First-principles data

Q: What does DFT-PBEsol give for BaZrO2Se [P4/mmm, #123]?
A: The single-crystal elastic constant C33 is 175.1 GPa, the single-crystal elastic constant C44 is 34.41 GPa, the polycrystalline Poisson's ratio ν (Hill average) is 0.258, the longitudinal wave speed c_L in a polycrystal is 5.715 km/s, the transverse wave speed c_T in a polycrystalline solid is 3.263 km/s and the Θ_D (elastic) is 402.6 K.

Q: What does DFT-PBE give for MgHgSeTe [P3m1]?
A: The single-crystal elastic constant C33 is 59.99 GPa, the single-crystal elastic constant C44 is 10.86 GPa, the polycrystalline Poisson's ratio ν (Hill average) is 0.341, the longitudinal wave speed c_L in a polycrystal is 3.140 km/s, the transverse wave speed c_T in a polycrystalline solid is 1.544 km/s and the Θ_D (elastic) is 162.8 K.